Computed values

Sc2HfRu3 (P4/mmm), (101) surface, 9.1 Å film by HSE06 → DOS near EF (about ±0.2 eV) 0.417 states/eV per atom
Mo₄W₅Ta (110) surface (P4/mmm, #123), 8.9-Å-thick slab by r²SCAN+rVV10+SOC → DOS near EF (about ±0.2 eV) 0.717 states/eV per atom
Pd5Ag (P4/mmm) by PBEsol → DOS near EF (about ±0.2 eV) 1.707 states/eV per atom
Al₂In₄Sr₃ (010) surface (C2/m, #12), 7.3-Å-thick slab by HISS → DOS near EF (about ±0.2 eV) 0.538 states/eV per atom
PtB (100) surface (I4/mmm, #139), 7.6-Å-thick slab by PBEsol → DOS near EF (about ±0.2 eV) 0.460 states/eV per atom
NiRh (I4₁/amd, #141) by r2SCAN (remark: doubtful: a missing or small moment may come from starting with too little spin, or none) → DOS near EF (about ±0.2 eV) 1.522 states/eV per atom
SnAuPd₄ (100) surface (C2/m, #12), 16.7-Å-thick slab by PBEsol → DOS near EF (about ±0.2 eV) 0.484 states/eV per atom
Sc₅Si₃ (101) surface (I4/mcm, #140), 7.1-Å-thick slab by PBEsol → DOS near EF (about ±0.2 eV) 1.139 states/eV per atom
GaSc₃O (101̄0) surface (P6₃/mmc, #194), 10.5-Å-thick slab by HSEsol → DOS near EF (about ±0.2 eV) 0.721 states/eV per atom
Ti3Ni2 (P4/mmm), (110) surface, 8.4 Å film by PBEsol → DOS near EF (about ±0.2 eV) 1.124 states/eV per atom
MgSc3In2, (10-10) film, about 9 Å thick ({211} on the underlying cubic axes), with Pb for the outermost In by HSEsol → DOS near EF (about ±0.2 eV) 0.628 states/eV per atom
Ni₄MgP₂ (112̄0) surface (R3̄m, #166), 3.8-Å-thick slab by LDA → DOS near EF (about ±0.2 eV) 0.584 states/eV per atom